Simulation summary

initially bare α-Al2O3(0001), after adsorbing 2.9 HCl per nm², 1.37 nm² cell
functional: r2SCAN+rVV10
remark: from a provisional projection
mean H-O ICOHP for added hydrogen bonded to 1 O: -9.00 eV
average covalent bond order ICOBI between H and O for newly added H bonded to 1 O: 0.76

hydroxylated (111) surface of bixbyite In₂O₃ with 3.4 bridging OH groups per nm², following adsorption of 3.4 HF per nm², 1.78 nm² slab cell
functional: r2SCAN+rVV10
remark: a rebuilt layer, which a real surface needn't reach; from a provisional projection
mean H-O ICOHP for added hydrogen bonded to 1 O: -9.08 eV
average covalent bond order ICOBI between H and O for newly added H bonded to 1 O: 0.75

hydroxylated m-HfO₂(-111) (2.3 nm⁻² terminal OH, 2.3 nm⁻² bridging OH) with 3.1 nm⁻² adsorbed HCl, 1.31 nm² slab cell
functional: r2SCAN+rVV10
remark: a rebuilt layer, which a real surface needn't reach; from a provisional projection
mean H-O ICOHP for added hydrogen bonded to 1 O: -8.91 eV
average covalent bond order ICOBI between H and O for newly added H bonded to 1 O: 0.73

otherwise bare amorphous InGaZnO₄ slab carrying 1.7 adsorbed HF per nm², 1.16 nm² slab cell
functional: r2SCAN+rVV10
remark: a rebuilt layer, which a real surface needn't reach; from a provisional projection; one patch of a glass that a learned potential made
mean H-O ICOHP for added hydrogen bonded to 1 O: -9.32 eV
average covalent bond order ICOBI between H and O for newly added H bonded to 1 O: 0.80